Simulation summary

a-In-Ga-Zn-O (In:Ga:Zn = 1:3:6) containing an O_i defect (at a site where it rests at charge 0 as a peroxide ion, with O bonded to Ga at 2.25 Å, In at 2.27 Å, and O bonded to Ga at 1.92 Å, Zn at 2.03 Å, Zn at 2.27 Å) was studied in DD-PBE0 (remark: a learned potential made the glass; not checked against measurements, and a related check on crystals missed; a single hole may be bound too weakly; one site in one model), where its (0/-1) acceptor level below the conduction band equals 1.07 eV, its (-1/-2) double acceptor level below the conduction band equals 1.74 eV, its (0/-1) acceptor level above the valence band equals 2.65 eV and its (-1/-2) double acceptor level above the valence band equals 1.97 eV.
Within DFT (r2SCAN), P substituting for N at the I2 intrinsic stacking fault on (0001) in InN (P6_3mc) (defect charge of 0) is found to have a phosphorus Bader net charge at the nearest site to the fault plane of -1.07 e, a nearest-neighbor distance of P on the site nearest the fault plane of 2.437 Å, a net atomic charge of P from Bader analysis, far from the fault of -1.10 e, a P nearest-neighbour distance far from the fault plane of 2.435 Å and a relaxation volume far from the fault of 15.9 Å^3.
the reaction CH3C(O)CHC(CH2)O* → CH3CCHC(CH2)O* + O* on Al/Co-terminated CoAl(110) was studied in RPBE//rev-vdW-DF2 (remark: the program warned about an electronic state), where its activation barrier relative to the adsorbed reactant equals 0.93 eV.
a single Ag adatom on two layers of pseudomorphic Ag on W(110) was studied in transition-state theory on RPBE with r2SCAN+rVV10's prefactor (remark: not checked against measurements; a lower route may have been missed; the added element's arrangement is assumed; the prefactor is assumed, and may be tenfold off), where its Γ_ex per path for adatom exchange with a surface atom at 25 °C equals 2800 s⁻¹, its Γ_ex per path for adatom exchange with a surface atom at 100 °C equals 170000 s⁻¹, its Γ_ex per path for adatom exchange with a surface atom at 250 °C equals 1.8e+07 s⁻¹ and its Γ_ex per path for adatom exchange with a surface atom at 400 °C equals 2.4e+08 s⁻¹.
Within TASK on r2SCAN geometries, cubic In2O3 (space group Ia-3) in which Hf replaces 3.12% of the In atoms (9.5×10²⁰ cm⁻³) (neutral dopant in a periodic supercell, site coordinated by 6 O, undoped r2SCAN lattice parameters, site symmetry 2, without SOC) (remark: not checked against measurements; another form is close in energy, and other methods may prefer it) is found to have an electron–dopant scattering potential (rms matrix element × cell volume) for states 0.62 Å⁻¹ apart and 1.21 eV from the band edge of 37 eV Å³.
The reaction O-H* + Ru(EtCp)2 → O-Ru(EtCp)* + EtCpH (Ru(EtCp)2 = bis(ethylcyclopentadienyl)ruthenium) at a full inhibitor layer of ethanol (bound by EtOH + OH* → C2H5O* + H2O; 4.1 per nm²), less one molecule per cell, on a-TiO2 with a surface OH coverage of 4.1 per nm² (slab cell with a surface area of 1.46 nm²) was studied in HSE06-D3(BJ)//r2SCAN+rVV10 (remark: not checked against measurements; one patch of a glass that a learned potential made; the separated products may be too high), where its reaction energy from the separated reactants to the separated products equals 2.10 eV.
Within r2SCAN-D4//ωB97X-D3(BJ), the gas-phase dissociative electron attachment e⁻ + C3H6 → CH3CHCH + H⁻ (parent molecule: propene) (remark: not checked against measurements) is found to have a thermodynamic threshold energy at 0 K of 3.83 eV.
Within transition-state theory on rev-vdW-DF2//r2SCAN+rVV10, tricarbonyl(trimethylenemethane)ruthenium adsorbed on a full inhibitor layer of butanal (bound by butanal → C4H8O*; 0.9 per nm²) on amorphous Si3N4 with 4.3 NH2 and 4.3 NH per nm² (1.16 nm² cell, gas at 10 Pa) (remark: not checked against measurements; one patch of a glass that a learned potential made; the slab has a lower form; with estimated vibrations) is found to have a log10(equilibrium coverage) of the molecularly adsorbed species at 250 °C, as a fraction of sites and with reactions neglected of -8.4.
Within hybrid DFT (HSE06), a nitrogen–magnesium defect pair (N_O–Mg_Si) in α-quartz SiO2 (charge +1, spin 1, about C1 symmetry, nucleus: Si with 3 O at 1.59 to 1.60 Å and 1 N at 1.93 Å, 1.93 Å from the atom with the most spin) (remark: the isotropic part lacks core polarization) is found to have a ²⁹Si principal hyperfine coupling constant (smallest in magnitude) of -15.8 MHz, an intermediate-magnitude principal value of the ²⁹Si hyperfine tensor of -17.2 MHz and a largest-magnitude principal component of A(²⁹Si) of -24.8 MHz.
Within DFT (r2SCAN), the Σ27 (115)[1-10] symmetric tilt grain boundary in fluorite CoSi2 (remark: not checked against measurements) is found to have a GBE of 1.017 J/m^2 and an excess volume per unit area of 0.32 Å.
The reaction GeH4(g) + Cl* → GeH3* + HCl(g) (exchange with a surface group; the two bonds swap partners) at a surface Si atom on chlorine-passivated silicon (110) surface (lateral cell area of 1.25 nm²) was studied in transition-state theory on rev-vdW-DF2//r2SCAN+rVV10 (remark: not checked against measurements; includes the strain of a crowded layer), where its log10(rate/s⁻¹) per free site from the gas at 1 Torr, 400 °C equals -21.3, its log10(rate/s⁻¹) per free site from the gas at 1 Torr, 600 °C equals -15.8, its log10(rate/s⁻¹) per free site from the gas at 1 Torr, 800 °C equals -12.3 and its log10(rate/s⁻¹) per free site from the gas at 1 Torr, 1000 °C equals -9.8.
Within r2SCAN on HSE06 geometries, zinc-site manganese in wurtzite ZnO (charge +1, spin 2, about Cs symmetry, nucleus: Zn with 4 O at 1.95 to 2.00 Å, 3.28 Å from the atom with the most spin) (remark: the isotropic part lacks core polarization) is found to have an isotropic hyperfine coupling constant of ⁶⁷Zn of 1.79 MHz and an axial hyperfine parameter b(⁶⁷Zn) (where A∥ = a + 2b) of 0.20 MHz.
The reaction Si-O + H2O → Si-OH + H-O of one molecule with one Si-O bond in Si22C22O33H66 supercell representing low-k OSG (SiCOH) with one terminal methyl per Si (scission of a representative 1.62 Å bond, with 3 O and 1 C around the attacked silicon and 2 Si subtending 168° at the leaving oxygen) was studied in r2SCAN on r2SCAN+rVV10 geometries (remark: not checked against measurements; the glass is a bond-switching model), where its insertion energy of the intact molecule from the gas phase to a site beside the bond in the empty glass equals -0.10 eV.
Within hybrid DFT (HSE06), helium diffusing interstitially in monoclinic Ga2O3 (path: the lowest for long-range travel along one line, charge 0) (remark: not checked against measurements) is found to have a lowest principal component of the activation elastic dipole tensor, transition state minus the orientation average of the ground state (positive if the crystal expands) of -1.7 eV, a ΔP_2 (ΔP_1 ≤ ΔP_2 ≤ ΔP_3), principal values of the saddle-point elastic dipole minus the orientation-averaged ground-state dipole, positive = expansive of 0.8 eV and a highest principal value of the activation elastic dipole tensor (saddle point minus orientation-averaged ground state, positive for expansion) of 7.5 eV.
Tricarbonyl(trimethylenemethane)ruthenium adsorbed on a full inhibitor layer of butanethiol (bound by BuSH → C4H9S* + ½ H2; 5.7 per nm²), less one molecule per cell, on clean Ru(0001) surface (slab cell with a surface area of 1.57 nm²) was studied in rev-vdW-DF2//r2SCAN+rVV10 (remark: not checked against measurements; the adsorbed precursor has a lower state, perhaps behind a barrier), where its adsorption energy for molecular (undissociated) adsorption, negative if favourable equals -0.46 eV.
Within DFT (LDA), the polar Pca2₁ phase of Hf0.5Zr0.5O2 with 6.25 cat.% Ga and compensating vacancies on 1.56% of O sites ((001) film with ε_xx = ε_yy = +2% in the film plane, one Hf15Zr15Ga2O63 SQS supercell, all polar units switched together via the tetragonal phase) (remark: not checked against measurements; the tetragonal structure is distorted) is found to have a ΔE_sw (switching barrier) of 38.5 meV per formula unit, a relative energy of the reversed state (initial state = 0, dopants not redistributed) of 30.8 meV per formula unit and a switched charge density along c divided by two (P_s) of 41.8 μC/cm2.
the Σ37 (750)[001] symmetric tilt grain boundary in fcc Cu was studied in r2SCAN + Landauer transport (remark: this method missed its lab check), where its area-specific resistance equals 0.0943 fΩ m², its R̄ equals 9.92 % and its Landauer conductance per unit area equals 1.053 ×10¹⁵ S/m².
gaseous Nb(NMe2) (name: (dimethylamido)niobium) was studied in binary-encounter-Bethe (BEB) theory on Hartree-Fock orbitals with an ωB97M-V threshold (remark: not checked against measurements; Hartree-Fock's electronic state may differ from DFT's), where its total electron ionization cross section at 50 eV equals 13.9 Å², its total electron ionization cross section at 70 eV equals 14.2 Å², its total electron ionization cross section at 100 eV equals 13.6 Å², its total electron ionization cross section at 200 eV equals 10.5 Å², its total electron ionization cross section at 500 eV equals 6.12 Å² and its total electron ionization cross section at 1000 eV equals 3.69 Å².
Within harmonic transition-state theory on r2SCAN+rVV10//rev-vdW-DF2, the elementary step Si3H8* → SiH3SiH2* + SiH3* on Si-terminated RhSi(011) in the MnP structure (b < a < c setting) (remark: the same calculation in rev-vdW-DF2 missed its lab check on barriers; it probably has a faster way to split; only an estimate, as no saddle converged) is found to have a log₁₀ of the forward rate constant k_f (s⁻¹) at 200 °C of 4.1, a log₁₀ of the forward rate constant k_f (s⁻¹) at 300 °C of 5.9, a log₁₀ of the forward rate constant k_f (s⁻¹) at 400 °C of 7.1 and a log10 of the reactive sticking coefficient at 300 °C of -1.4.
polar Pca2₁ Hf0.5Zr0.5O2 with cation-site fractions of 3.12% Lu and 3.12% Ta (unstressed, one Hf15Zr15LuTaO64 SQS, uniform polarization inversion, SA-type oxygen displacement across the cation planes, Pbcm structure on the path) was studied in DFT (r2SCAN) (remark: the same calculation in r2SCAN+rVV10 missed its lab check; real films switch at far lower fields), where its intrinsic E_c from the steepest slope of the path (forward) equals 17.0 MV/cm and its ideal coercive field from the steepest point of the switching energy profile, backward equals 17.2 MV/cm.
*CH3CC → *CH2CC + *H on NiSi2(111) (Si-terminated) was studied in r2SCAN+rVV10//rev-vdW-DF2 (remark: the same calculation in rev-vdW-DF2 missed its lab check), where its activation barrier relative to the adsorbed reactant equals 1.37 eV.
Within hybrid DFT (HSE06), oxygen-site chlorine in monoclinic ZrO2 (global-minimum configuration found for each charge state) (remark: the supercell may bias an open shell's anisotropy; not checked against measurements) is found to have a (+1/0) charge transition level above the VBM at -1.5% hydrostatic volume change of 4.920 eV, a (+1/0) charge transition level above the VBM at +1.5% hydrostatic volume change of 4.863 eV, an ε(+1/0) − E_VBM at -2% biaxial (001) strain of 4.970 eV, an ε(+1/0) − E_VBM at +2% biaxial (001) strain of 4.839 eV, a thermodynamic transition level ε(+1/0) relative to the valence band maximum, uniaxial stress along [100] giving -1% strain of 4.927 eV and a thermodynamic transition level ε(+1/0) relative to the valence band maximum, uniaxial stress along [100] giving +1% strain of 4.837 eV.
a free-standing (111) film of 3 cation layers cut from polar orthorhombic (Pca21) Hf0.5Zr0.5O2 (polar axis c, Hf and Zr in alternate planes, with 4 × (O replaced by 2 F) on each face per 45 Å² cell) was studied in r2SCAN+rVV10 (remark: not checked against measurements; it may have no barrier to the lower form; only metastable), where its average bond distance in metal layer 1 counting from the positively polarised surface equals 2.097 Å, its average bond distance in metal layer 2 counting from the positively polarised surface equals 2.109 Å and its average bond distance in metal layer 3 counting from the positively polarised surface equals 2.090 Å.
Within ωB97M-V//ωB97X-D3(BJ), gaseous ZrCpMe2⁻ (anion of: (cyclopentadienyl)dimethylzirconium) (remark: a ground state's spin is unsure) is found to have a ground state multiplicity M of 1.
An In atom (bonded to 6 O at 2.13 to 2.60 Å) in amorphous In-Ga oxide (In:Ga = 3:1) (defect-free, quenched sample 2) was studied in r2SCAN with semicore states (remark: such values missed their lab check, which had only other elements; a learned potential made the glass), where its ¹¹⁵In quadrupolar coupling constant C_Q equals 295 MHz.
Within RPA+rSE@PBEsol//r2SCAN+rVV10, SiCl4 on 4H-SiC(0001) terminated by one OH group per surface Si atom (not dissociated, surface concentration 1.02E14 cm-2) (remark: not checked against measurements; an idealized termination) is found to have an adsorption energy E_ads (negative = exothermic) of -0.33 eV.
Within optB88-vdW//rev-vdW-DF2, the reaction Mo((CH3)3CN)2(N(CH3)2)2* → Mo(CH3C(CH2)(CH3)N)((CH3)3CN)(N(CH3)2)2* + H* on Mo(110) precovered with 1.1 (CH3)3CN per nm² (lateral cell area: 1.75 nm²) (remark: the same calculation in rev-vdW-DF2 missed its lab check on clean surfaces' barriers) is found to have an E_a,app (from the gas-phase reactant) of -3.43 eV and a ΔΔE_TS (covered − clean, each vs. gas phase) of 0.40 eV.
a stack of Al2O3 on Ga-terminated GaAs(001) (interface 2, the lower cation-terminated (001) face of GaAs against Al2O3) was studied in hybrid DFT (HSE06) (remark: one small model of the interface; this method missed its lab check), where its valence-band offset between GaAs and amorphous Al2O3, positive when the GaAs VBM is higher equals 2.77 eV and its conduction band offset (CBO) of amorphous Al2O3 relative to GaAs, positive if the amorphous Al2O3 CBM is higher equals 1.42 eV.
the reaction 2 Ni(acac)2(g) + SiHCl3(g) + 3 H2(g) → Ni2Si(s) + 4 CH3C(O)CHCCH2(g) + 3 HCl(g) + 4 H2O(g) (acac: acetylacetonate) was studied in optB88-vdW//rev-vdW-DF2 (remark: this method missed its lab check, putting depositions too far uphill), where its electronic reaction energy ΔE_r equals 7.93 eV, its Gibbs free energy of reaction at 200 °C and 1 bar partial pressure of each gas equals 3.07 eV, its Gibbs free energy of reaction at 300 °C and 1 bar partial pressure of each gas equals 2.10 eV and its Gibbs free energy of reaction at 400 °C and 1 bar partial pressure of each gas equals 1.13 eV.
Silicon-site boron in zincblende Ge0.5Si0.5 (ordered structure, -1 charge state, defect concentration 1×10²⁰ cm⁻³, electron-phonon scattering neglected) was studied in r2SCAN + T-matrix and Boltzmann transport (remark: this method missed its lab check on dopants that give free carriers; the real, disordered material conducts heat much less well), where its average inverse phonon lifetime due to defects at 0.5 THz equals 0.00098 ns⁻¹, its average inverse phonon lifetime due to defects at 1 THz equals 0.018 ns⁻¹, its average inverse phonon lifetime due to defects at 1.5 THz equals 0.12 ns⁻¹, its average inverse phonon lifetime due to defects at 2 THz equals 0.58 ns⁻¹, its average inverse phonon lifetime due to defects at 3 THz equals 13 ns⁻¹ and its average inverse phonon lifetime due to defects at 4 THz equals 40 ns⁻¹.
an adatom of Sb on free-standing monolayer antimonene (buckled honeycomb) was studied in r2SCAN+rVV10 (remark: depends on the cell's size; not checked against measurements), where its E^f[X^0] with μ_Sb fixed at bulk elemental Sb equals 1.38 eV and its formation energy when neutral (with Sb from the monolayer itself) equals 1.19 eV.
A Si atom (bonded to H and 3 N) of intact adsorbed SiH(NMe2)3 on bare AlN(10-10) (coverage 1.08 per nm²) was studied in r2SCAN ΔSCF on r2SCAN+rVV10 geometries (remark: its lab check passed, but had no case like this; at best metastable, as a reacted form is lower), where its BE(Si 2p3/2) relative to E_vac of the surface prior to adsorption (single-line experimental calibration) equals 107.60 eV.